DFT results

crystal	system	theory	remark	result
W-site-doped 2H-WS2 (P63/mmc) with an atomic ratio Mo/(W + Mo) of 4.17% (7.7×10²⁰ cm⁻³)	layered bulk crystal, periodic neutral dopants, pristine r2SCAN+rVV10 cell, no SOC	LAK on r2SCAN+rVV10 geometries	not checked against measurements	energy of the conduction valley at 0.25 of the way from K to H relative to the band edge (undoped host) 0.163 eV; change on doping in the energy of the conduction valley at 0.25 of the way from K to H relative to the band edge 0.010 eV
Mo-site-doped 2H-MoSe2 (P63/mmc) with an atomic ratio Fe/(Mo + Fe) of 4.17% (6.7×10²⁰ cm⁻³)	no SOC, bulk layered, periodic neutral dopants at the undoped r2SCAN+rVV10 lattice constants, mm2 site	TASK on r2SCAN+rVV10 geometries	not checked against measurements; another form is close in energy, and other methods may prefer it	energy of the conduction valley at 0.25 of the way from K to H relative to the band edge (undoped host) 0.033 eV; change on doping in the energy of the conduction valley at 0.25 of the way from K to H relative to the band edge -0.012 eV; depth of the valence valley at K below the valence band edge (undoped host) 0.329 eV; change on doping in the depth of the valence valley at K below the valence band edge 0.103 eV